At the DFT-PBEsol level, intergranular diffusion of Ag along the Σ5 (310)[001] symmetrical tilt boundary in fcc Au (remark: the same calculation in r2SCAN missed its lab check) shows a relative energy of substitutional Ag, referenced to the most stable Ag state there of 0.00 eV, an energy of the Ag–vacancy pair on the Au lattice sites above the Ag ground-state configuration there of 0.11 eV and a relative stability of the Ag interstitial/interstitialcy (energy above the lowest-energy Ag state there) of 0.92 eV.